Simulation summary

As measured, SbF3 (Ama2) has a refractive index of 1.667 (at 589 nm, greatest principal value).
Task: estimate the G0W0+BSE result for antimony trifluoride (Ama2).
Answer: EB of the lowest-lying direct exciton 1.191 eV, lowest bright exciton energy 6.035 eV and index of refraction n at a wavelength of 589 nm accounting for electron-hole attraction 1.755

Q: What does G0W0+BSE give for MgO₈S₂Sr (R3̄) (fixed BaMgS₂O₈ cell)?
A: The EB of the lowest-lying direct exciton is 1.236 eV and the index of refraction n at a wavelength of 589 nm accounting for electron-hole attraction is 1.627.